DFT results

GGA-PBEsol run on Cu₄Zr₃Ge₄ (space group Immm, No. 71) finished: E_form = -0.55 eV per atom
r2SCAN meta-GGA run on ScCu2 (space group I4/mmm) finished: E_form = -0.24 eV per atom
r2SCAN meta-GGA run on layered perovskite Ta₂SrK₂O₇ finished: E_form = -3.01 eV per atom
r2SCAN meta-GGA run on Al₂CuNb (space group P4/mmm, No. 123) finished: E_form = -0.39 eV per atom
r2SCAN meta-GGA run on SnNiSe (space group P2₁3, No. 198) finished: E_form = -0.35 eV per atom
r2SCAN meta-GGA run on AgGe₂Si₂₁O₄₈ (space group P1, No. 1) finished: E_form = -2.73 eV per atom
HSE06 hybrid DFT run on scheelite-type RbIO₄ finished: E_form = -0.62 eV per atom
r²SCAN+rVV10 run on Sc₂Sb (space group P4/nmm, No. 129) finished: E_form = -0.92 eV per atom
r²SCAN+rVV10 run on AlIn₃P₄ (space group P4̄3m, No. 215) finished: E_form = -0.44 eV per atom
r2SCAN meta-GGA run on Ag26HgF27 (space group Fm-3m) finished: E_form = -1.15 eV per atom
r²SCANh run on TiSn15S32 (space group R-3m) finished: E_form = -0.54 eV per atom
r²SCAN+rVV10 run on TiZr₂N₃ (space group Immm, No. 71) finished: E_form = -1.97 eV per atom
r2SCAN meta-GGA run on Cr2B3 (space group Cmcm), no spin finished: E_form = -0.33 eV per atom
r2SCAN meta-GGA run on TaCoIr (space group P63/mmc) finished: E_form = -0.43 eV per atom
r2SCAN meta-GGA run on Fe₄Ba₄O₁₁ (space group P1, No. 1) finished: E_form = -2.29 eV per atom
r²SCAN+rVV10 run on CdP₄ (space group P2₁/c, No. 14) finished: E_form = -0.14 eV per atom
r2SCAN meta-GGA run on Co₁₆ReTi₇Ge₈ (space group Fm3̄m, No. 225) finished: E_form = -0.42 eV per atom
r2SCAN meta-GGA run on Tm2Si2O7 (space group C2/m) finished: E_form = -3.56 eV per atom
r²SCAN+rVV10 run on Cr₂PrLaO₆ (space group Pmc2₁, No. 26) finished: E_form = -3.24 eV per atom
r2SCAN meta-GGA run on half-Heusler SnNiZr finished: E_form = -0.75 eV per atom
HSE06 hybrid DFT run on TeSO₄ (space group Cc, No. 9) finished: E_form = -0.97 eV per atom
HSE06+D3 run on Bi₂Te₃ (space group R3̄m, No. 166) finished: E_form = -0.26 eV per atom [lab value: formation enthalpy -77.4 kJ/mol (298 K)]
r2SCAN meta-GGA run on Zn₄Fe₃ (space group P6₃/m, No. 176) finished: E_form = 0.01 eV per atom
r²SCAN+rVV10 run on Pb₁₆O₁₅Se (space group Cm, No. 8) finished: E_form = -1.19 eV per atom
HSE06+D3 run on Hg₂MgSe₂S (space group Cmc2₁, No. 36) finished: E_form = -0.67 eV per atom
r²SCAN+U run on WCs₂F₇ (space group C2/c, No. 15) finished: E_form = -3.00 eV per atom
r2SCAN meta-GGA run on Hf₂S (space group C2/m, No. 12) finished: E_form = -0.96 eV per atom
HSE06 hybrid DFT run on MgCu₂SiTe₄ (space group I4̄2m, No. 121) finished: E_form = -0.41 eV per atom
r2SCAN meta-GGA run on SnY₁₅Si₁₆ (space group Cmm2, No. 35) finished: E_form = -0.81 eV per atom
GGA-PBEsol run on Hf3BN2 (space group Immm) finished: E_form = -1.52 eV per atom
r2SCAN meta-GGA run on TcCo5Ga2 (space group I4/mmm) finished: E_form = -0.02 eV per atom
r2SCAN meta-GGA run on NaTi2Cl6 (space group P-31m) finished: E_form = -1.95 eV per atom